## BaO (barium monoxide) (space group P6_3/mmc)
r2SCAN meta-GGA results
enthalpy of formation: -2.75 eV atom⁻¹
measured: BaO (Fm-3m): formation enthalpy -553.5 kJ/mol

## Au5CdPd (space group Cm)
r2SCAN meta-GGA results
enthalpy of formation: -0.15 eV atom⁻¹

## AsNpSe (space group P2_1/m)
r2SCAN meta-GGA results
enthalpy of formation: -1.51 eV atom⁻¹

## PbRh2Zr2 (space group P4/mbm)
r2SCAN meta-GGA results
enthalpy of formation: -0.70 eV atom⁻¹

## KNaSO4 (space group P3m1)
r2SCAN meta-GGA results
enthalpy of formation: -2.00 eV atom⁻¹

## GeScSr (space group I4/mmm)
DFT (PBE) results
enthalpy of formation: -0.60 eV atom⁻¹

## Ba2Rh9Sc3 (space group Immm)
r2SCAN meta-GGA results
enthalpy of formation: -0.51 eV atom⁻¹

## AlMoRe2Si (space group I4mm)
r2SCAN meta-GGA results
enthalpy of formation: -0.27 eV atom⁻¹